## ordered Si0.5Ge0.5 (P3m1), under biaxial strain of -1% in the (10-10) plane
GFN1-xTB (tight binding) results
E_strain: 2.209 meV atom⁻¹
mean in-plane stress (negative in compression): -1.543 GPa